At the rev-vdW-DF2//r2SCAN+rVV10 level, the reaction [C2H5O]* + MoOCl4 → Cl* + [C2H5O]MoOCl3 at a full inhibitor layer of ethanol (bound by EtOH + OH* → C2H5O* + H2O; 3.4 per nm²), less one molecule per cell, on a-SiO<sub>2</sub> with a surface OH coverage of 4.1 per nm² (supercell area of 1.45 nm²) (remark: not checked against measurements; one patch of a glass that a learned potential made; the slab has a lower form) shows a transition-state energy (relative to the separated reactants) of 0.49 eV, an activation barrier (from the adsorbed state) of 1.34 eV, a reaction energy (from the separated reactants to the adsorbed products) of -0.44 eV and a reaction energy (from the separated reactants to the separated products) of 0.05 eV. According to r2SCAN+rVV10, the reaction MoCl5 → MoCl4* + Cl* on bare W(110) (1.13 nm² cell) (remark: this method missed its lab check on barriers) has a transition-state energy (relative to the separated reactants) of -6.76 eV.